First-principles data

[PBEsol] zincblende beryllium telluride: B0 = 60 GPa [lab value: bulk modulus 66.8 GPa]